Calculated properties

Mg$_2$CdZnO$_4$ (P$\bar{4}$m2, No. 115), +1% biaxial strain in the (001) plane by rMS-RPBEl => V/N 13.4 Å^3/atom
Sr3Zn3BiAs2H3 (R3), at 5 GPa by PBEsol+U => V/N 17.5 Å^3/atom
Na$_3$TaSe$_3$S (Cm, No. 8) by HSEsol => V/N 30.6 Å^3/atom
SrS2 (I4/mcm) by HSE12 => V/N 23.9 Å^3/atom
Mg$_3$ZnTe$_4$ (R$\bar{3}$m, No. 166) by optB86b-vdW => V/N 25.6 Å^3/atom
Zn4SSe3 (P3m1), at 6 GPa by PET-OMat-S (machine-learned potential) => V/N 20.9 Å^3/atom
Sc$_2$NiAl (P4/mmm, No. 123) by MACE-MPA-0 (machine-learned potential) => V/N 17.7 Å^3/atom
Re$_2$S$_3$Se (Pm, No. 6) by r2SCAN+rVV10 => V/N 18.5 Å^3/atom